{"compound": "PdCr2O4", "space_group": "I41/amd", "method": "r2SCAN+U", "cell volume per atom [Å^3/atom]": 11.0}
{"compound": "MnCoP", "space_group": "F-43m", "method": "PBE", "ρ [g/cm^3]": 6.59, "crystal binding energy relative to isolated atoms [eV per atom]": 4.55, "density of states at the Fermi energy [per eV per atom]": 0.82}
{"compound": "BeGeN2", "space_group": "I-42d", "method": "DD-r2SCANH with spin-orbit coupling", "excess of the smallest direct bandgap over the fundamental bandgap at the DD-r2SCANH level [eV]": 0.06}
{"compound": "CsRb5O3", "space_group": "Amm2", "method": "HSE06", "calculated energy gap [eV]": 2.86}
{"compound": "Ca2Sn", "space_group": "P-62m", "method": "r2SCAN", "formation energy [eV per atom]": -0.74}
{"compound": "CaYRu2B4", "space_group": "Pmn2_1", "method": "r2SCAN", "calculated energy gap [eV]": 0.00}
{"compound": "FeTiGeO5", "space_group": "Cc", "method": "r2SCAN+U", "calculated lowest direct bandgap [eV]": 2.20}
{"compound": "WOs3", "space_group": "Pnma", "method": "PBE", "net spin moment [μB/atom]": 0.00}
{"compound": "Na2TiTeO6", "space_group": "R3", "method": "HSE06", "calculated energy gap [eV]": 4.43}
{"compound": "Rb2GeBr6", "space_group": "Fm-3m", "method": "HSEsol", "net spin moment [μB/atom]": 0.00}
{"compound": "TiNb2", "space_group": "I4/mmm", "method": "PBE", "calculated energy gap [eV]": 0.00}
{"compound": "Cr2I3Cl3", "space_group": "P1", "method": "r2SCAN+rVV10", "net spin moment [μB/atom]": 0.75}